An O atom (of a hydroxyl; neighbours Ga at 1.97 Å (which has 4 O), In at 2.24 Å (5 O), Zn at 2.31 Å (5 O); H at 0.966 Å; 0.97 Å from the defect) at interstitial H (charge +1; as a hydroxyl; nearest metals Ga at 2.4 Å, In at 2.6 Å, Zn at 2.8 Å, Ga at 3.2 Å and Zn at 3.3 Å) in InGaZnO4 (amorphous, low density, 4.75 g/cm³) was studied in r²SCAN with a full core hole (remark: such values missed their lab check; a learned potential made the glass), where its O K-edge absorption onset shift relative to the same atom without the defect equals 1.10 eV and its defect-induced shift of the same atom's O K-edge absorption centroid equals 0.52 eV.